Calculated properties

SnPtO₄ in I4₁md, sulfur substitutional on oxygen (S_O) (next to 1 Pt and 2 Sn), 1 out of 16; HSE06 hybrid DFT; calculated largest energy gap near the Fermi level: 2.128 eV; calculated HOMO-LUMO gap: 2.128 eV
Mn₂Zn₅ in C2/c, (0 0 1) slab, slab thickness = 10.2 Å; r2SCAN+rVV10 (remark: not the ground state); net spin moment: 1.13 μ_B/atom
zinc-blende cadmium selenide in F-43m; WC; calculated energy band gap: 0.36 eV [experiment: band gap 1.7 eV (zincblende, 300 K)]
Pb₅Sn₃Te₈ in Cmmm; r2SCAN meta-GGA; a: 12.94 Å; lattice parameter b: 12.95 Å; cell parameter along the c axis: 6.490 Å